DFT results

r²SCAN+rVV10 run on tetragonal (P42/nmc) Hf0.5Zr0.5O2 with Gd on 12.5% of the cation sites and F on 6.25% of the anion sites, stress-free, one quasi-random Hf14Zr14Gd4O60F4 cell finished: effective coordination number of O = 3.4, mean bond length around O = 2.162 Å, effective coordination number of F = 2.6, mean bond length around F = 2.209 Å
r²SCAN-D4/SMD//B3LYP-D4 run on aqueous cleavage of the In-O bond of In(OH)2(H2O)-OSn(OH)3 (a cluster model of an oxide of In, Ga, Zn or Sn, such as IGZO or ITO) by water, hydrolysis in pure H₂O, 3 explicit waters in addition to the reactants (remark: this method missed its lab check; the metal has fewer neighbors than in many solids, so may react far more easily than its film; the metal may hold too few waters; ωB97M-V's barriers on metals are below measured ones; forms with a further bridge, which can be much lower, were left out) finished: ΔG‡ at 25 °C (maximum rise in G from the reactants or any prior minimum) = 46.5 kJ mol⁻¹, log10 k (Eyring, per bond, k in s⁻¹, 25 °C, pure water) = 4.7
DD-r²SCAN run on 4H-SiC, Ga replacing Si complexed with vanadium replacing Si, charge-state-specific ground-state geometry (remark: not checked against measurements) finished: relaxation volume in charge state 0 = 6.1 Å3, dE_f/dε for biaxial strain in the (001) plane, tension positive, q = 0 = -201 meV/%, dE_f/dε for uniaxial stress ∥ [100] (ε > 0 in tension, q = 0, min. over orientations) = -86 meV/%, strain sensitivity of the defect formation energy under [100] uniaxial tensile stress, signed maximum over orientations (q = 0) = -77 meV/%
r²SCAN ΔSCF run on amorphous ternary oxide containing indium and gallium in a mole ratio of 1 to 5, O atom (neighbours Ga at 1.80 Å (which has 4 O), Ga at 1.92 Å (5 O), In at 2.10 Å (5 O); 2.4 Å from the defect) at an O vacancy holding one H (charge -1; as H on metal; the missing O was bonded to 1 In and 2 Ga; nearest metals Ga at 1.6 Å, In at 1.7 Å, Ga at 2.2 Å, Ga at 3.3 Å and In at 3.4 Å) (remark: not checked against measurements; a learned potential made the glass; metals trap two of the electrons, and in HSE06 such forms are almost never as stable as charge +1; includes a lasting rearrangement of the glass; without the cell's charged background, about 0.2 eV higher per unit of positive charge) finished: oxygen 1s core-level binding energy minus its mean value in the film without defects = -0.54 eV